First-principles data

r2SCAN+SOC run on orthorhombic La₄Au₂Zn₃Ag₃ [Fmm2] (remark: doubtful: it includes the strain energy of another functional's geometry) finished: energy of mixing from La2AuAg3 and La2AuZn3 in the Pmm2 structure = -14.93 meV/atom